Calculated properties

transition-state theory on ωB97M-V//r2SCAN+rVV10 run on methyl-terminated amorphous SiO2 with residual OH (2.8 Si-CH3 and 1.4 OH per nm²), a model of SiOCH, H2O adsorbed on a full inhibitor layer of bis(dimethylamino)dimethylsilane (bound by SiMe2(NMe2)2 + H* → SiC4H12N* + C2H7N; 0.7 per nm²), 1.45 nm² of surface per supercell (remark: r2SCAN+rVV10 missed its lab check on layers' densities and losses; one patch of a glass that a learned potential made; the slab may have a lower form) finished: activation energy for molecular desorption from the Arrhenius equation at 250 °C = 0.20 eV, log10[k_des,mol (s⁻¹)] at 150 °C = 12.1, log10[k_des,mol (s⁻¹)] at 250 °C = 12.6, log10[k_des,mol (s⁻¹)] at 350 °C = 12.9, log10[k_des,mol (s⁻¹)] at 450 °C = 13.1